- Hf2AuC in #63: r2SCAN meta-GGA stiffness coefficient c11 325 GPa, stiffness coefficient c12 97.4 GPa, stiffness coefficient c13 95.1 GPa, stiffness coefficient c22 308 GPa, stiffness coefficient c23 134 GPa, stiffness coefficient c33 347 GPa